{"compound": "Ti3TaMn8", "space_group": "P3m1, trigonal", "method": "r2SCAN", "mean Bader charge (Ti) [e]": 1.22, "mean Bader charge (Ta) [e]": 0.40, "mean Bader charge (Mn) [e]": -0.51}
{"compound": "Sr2MnMoO6", "space_group": "P1, triclinic", "method": "r²SCAN+U", "mean Bader charge (Sr) [e]": 1.64, "mean Bader charge (Mn) [e]": 1.72, "mean Bader charge (Mo) [e]": 2.73, "mean Bader charge (O) [e]": -1.29}
{"compound": "ordered ScMg0.5Zn1.5", "space_group": "P-3m1, trigonal", "method": "r2SCAN", "mean Bader charge (Sc) [e]": 1.43, "mean Bader charge (Mg) [e]": 1.52, "mean Bader charge (Zn) [e]": -1.46}
{"compound": "RbAcAu2Sb2", "space_group": "P-3m1, trigonal", "method": "r²SCAN+rVV10", "mean Bader charge (Rb) [e]": 0.77, "mean Bader charge (Ac) [e]": 1.85, "mean Bader charge (Au) [e]": -0.84, "mean Bader charge (Sb) [e]": -0.47}
{"compound": "Rb4EuBr6", "space_group": "R-3c, rhombohedral", "method": "r²SCAN+rVV10", "mean Bader charge (Rb) [e]": 0.85, "mean Bader charge (Eu) [e]": 1.49, "mean Bader charge (Br) [e]": -0.81}
{"compound": "C2H4N8O2Rb2", "space_group": "P2_1/c, monoclinic", "method": "r²SCAN+rVV10", "mean Bader charge (Rb) [e]": 0.89, "mean Bader charge (C) [e]": 1.04, "mean Bader charge (O) [e]": -1.29, "mean Bader charge (N) [e]": -0.47, "mean Bader charge (H) [e]": 0.61}
{"compound": "ScZnSn", "space_group": "P6_3/mmc, hexagonal", "method": "r2SCAN", "mean Bader charge (Sc) [e]": 1.36, "mean Bader charge (Zn) [e]": -0.34, "mean Bader charge (Sn) [e]": -1.02}
{"compound": "K4Ce3BiSe8", "space_group": "R-3m", "method": "r²SCAN+rVV10", "mean Bader charge (K) [e]": 0.80, "mean Bader charge (Ce) [e]": 1.81, "mean Bader charge (Bi) [e]": 1.20, "mean Bader charge (Se) [e]": -1.23}
{"compound": "AlCr4S8", "space_group": "F-43m, cubic", "method": "r2SCAN", "mean Bader charge (Al) [e]": 2.34, "mean Bader charge (Cr) [e]": 1.41, "mean Bader charge (S) [e]": -1.00}
{"compound": "Zr6P5", "space_group": "C2/m, monoclinic", "method": "r2SCAN", "mean Bader charge (Zr) [e]": 1.56, "mean Bader charge (P) [e]": -1.87}
{"compound": "Ta4NbCr", "space_group": "P4/mmm, tetragonal", "method": "r2SCAN", "mean Bader charge (Ta) [e]": 0.05, "mean Bader charge (Nb) [e]": 0.06, "mean Bader charge (Cr) [e]": -0.26}
{"compound": "Zr2AgIn5", "space_group": "Pbam", "method": "r2SCAN", "mean Bader charge (Zr) [e]": 1.18, "mean Bader charge (Ag) [e]": -0.57, "mean Bader charge (In) [e]": -0.36}
{"compound": "Mg4MnSe5", "space_group": "C2/m, monoclinic", "method": "r2SCAN", "mean Bader charge (Mg) [e]": 1.69, "mean Bader charge (Mn) [e]": 1.22, "mean Bader charge (Se) [e]": -1.59}
{"compound": "HfPt2Au", "space_group": "Pmmn, orthorhombic", "method": "r2SCAN", "mean Bader charge (Hf) [e]": 1.99, "mean Bader charge (Pt) [e]": -0.75, "mean Bader charge (Au) [e]": -0.48}
{"compound": "Ta3RuRh2", "space_group": "P4/mmm, tetragonal", "method": "r2SCAN", "mean Bader charge (Ta) [e]": 1.13, "mean Bader charge (Ru) [e]": -1.15, "mean Bader charge (Rh) [e]": -1.12}
{"compound": "V6MoRu", "space_group": "Amm2, orthorhombic", "method": "r2SCAN", "mean Bader charge (V) [e]": 0.38, "mean Bader charge (Mo) [e]": -0.64, "mean Bader charge (Ru) [e]": -1.64}